Calculations on dissociative electron attachment to gas-phase GaCl2(OSiH3) producing GaCl2⁻ and SiH3O with CCSD(T)//ωB97X-D3(BJ) (remark: not checked against measurements) yield a thermochemical threshold energy at 0 K of 1.48 eV. With ωB97M(2) with measured sublimation enthalpies, we obtain for the reaction RuCl2(CO)3(g) + 3 N2O(g) → Ru(s) + 3 CO2(g) + Cl2(g) + 3 N2(g) (remark: the same calculation in ωB97M-V missed its lab check) a reaction enthalpy at 298 K of -8.08 eV. Calculations on the reaction MeSH → SMe* + H* (by S-H scission, opening one of the surface's Si-O bonds; MeSH = methanethiol) on SiOCH model surface of methylated a-SiO2 (2.8 Si-CH3/nm², 1.4 OH/nm²) (surface cell area 1.45 nm², p = 10 Pa) with transition-state theory on rev-vdW-DF2//r²SCAN+rVV10 (remark: this method missed its lab check on sticking probabilities; one patch of a glass that a learned potential made; the slab may have a lower form) yield a Arrhenius activation energy of the reaction from the adsorbed state (250 °C) of 1.40 eV, a log10 of the rate constant of the reaction from the adsorbed state in s⁻¹ (250 °C) of -2.0, a log10 of the reverse rate constant in s⁻¹ (250 °C) of 4.5 and a log10 of the forward rate per site in s⁻¹, ignoring the reverse reaction (250 °C) of -8.9. With ωB97M(2)//PBE0-D3(BJ), we obtain for the gas-phase reaction Ge(hfac)2 + H2O → Ge(OH)(hfac) + Hhfac (hfac: hexafluoroacetylacetonato) (remark: not checked against measurements) a reaction enthalpy at 298 K of 24.9 kJ/mol. Calculations on wurtzite AlN with Ga on 8.33% of the cation sites and Y on 8.33% of the cation sites (stress-free, one quasi-random Al40Ga4Y4N48 cell) with HSE06 hybrid DFT yield a static permittivity perpendicular to c (at fixed strain) of 8.55 and a static permittivity along c (at fixed strain) of 10.12. With ωB97M-V//ωB97X-D3(BJ), we obtain for gaseous FeCp(CO)2 (name: dicarbonyl(cyclopentadienyl)iron) a change in the cation's energy on relaxing from the neutral's geometry of -0.52 eV and a change in the anion's energy on relaxing from the neutral's geometry of -0.34 eV. Calculations on Ca3Hg2 intermetallic in #127 (r2SCAN-optimized geometry) with r²SCAN + Boltzmann transport with a constant mean free path (remark: not checked against measurements) yield a transverse orbital magnetoresistance Δρ/ρ (averaged over three axes, with field times mean free path at 100 T nm) of 4.8 %, a transverse orbital magnetoresistance Δρ/ρ (averaged over three axes, with field times mean free path at 1000 T nm) of 65 %, a longitudinal orbital magnetoresistance Δρ/ρ (averaged over three axes, with field times mean free path at 100 T nm) of 2.0 % and a longitudinal orbital magnetoresistance Δρ/ρ (averaged over three axes, with field times mean free path at 1000 T nm) of 22 %. Calculations on iridium atom replacing molybdenum in a free-standing 2H-MoSe2 monolayer with rev-vdW-DF2 yield a most stable charge with Fermi level in mid gap of 0.00 e.